DFT results

| Crystal | Method | Remark | Energy of the proposed path's top above the separately adsorbed reactants [eV] |
|---|---|---|---|
| MoBr* + H* → Mo* + HBr* on Mo(111) | optB88-vdW//rev-vdW-DF2 | the same calculation in rev-vdW-DF2 missed its lab check; probably too high; no saddle, and the path may rise further; the top lies below the separated reactants or products | 2.31 |